1. gaseous Rh(HCOO)F5: ωB97M-V//ωB97X-D3(BJ) (remark: a species has a lower, rearranged form) ground-state spin multiplicity 4
2. gaseous W(SiCl3)Br4: ωB97M-V//ωB97X-D3(BJ) ground-state spin multiplicity 2
3. gaseous Ru(CO)2(tBu-dad)⁺, cation of: dicarbonyl(1,4-di-tert-butyl-1,4-diazabutadiene)ruthenium: ωB97M-V//ωB97X-D3(BJ) spin multiplicity of the ground state 2
4. gaseous V(vinyl)4⁺, rearranged, cation of: tetravinylvanadium: ωB97M-V//ωB97X-D3(BJ) spin multiplicity of the ground state 3